DFT results

LDA gives the neutral indium vacancy in Ca4InSb (P4/mmm, No. 123) (periodic cell with 24 atoms) a density of electronic states g(E) within roughly 0.4 eV on either side of the Fermi level of 0.576 states/eV per atom. HLE17 predicts that a neutral C vacancy (next to 3 Ni and 6 Ti) in TiNiC (P-62m) (27-atom cell) has a density of electronic states g(E) within roughly 0.4 eV on either side of the Fermi level of 0.613 states/eV per atom. r2SCAN predicts that substitutional indium on the zinc site in YSc2Pd4Zn (R-3m, No. 166) (1 out of 4) has a density of electronic states g(E) within roughly 0.4 eV on either side of the Fermi level of 0.594 states/eV per atom. N12 gives the neutral rhodium vacancy (site 1 of 3) in La2Rh4AlGe3 (P-4m2, No. 115) (periodic cell with 30 atoms) a density of electronic states g(E) within roughly 0.4 eV on either side of the Fermi level of 0.664 states/eV per atom. PBEsol gives BaNi3Ge2 (P63/mmc, No. 194) a density of electronic states g(E) within roughly 0.4 eV on either side of the Fermi level of 0.654 states/eV per atom. TM predicts that substitutional silicon on the carbon site in alpha-tungsten carbide (with 5.56% silicon) has a density of electronic states g(E) within roughly 0.4 eV on either side of the Fermi level of 0.179 states/eV per atom. r2SCAN gives the neutral carbon vacancy (next to 2 Al, 1 Ti and 3 V) in TiAlV2C4 (P-1, No. 2) (periodic cell with 32 atoms) a density of electronic states g(E) within roughly 0.4 eV on either side of the Fermi level of 0.335 states/eV per atom. TPSS gives TaNbC2 (P-3m1, No. 164) (remark: doubtful) a density of electronic states g(E) within roughly 0.4 eV on either side of the Fermi level of 0.392 states/eV per atom.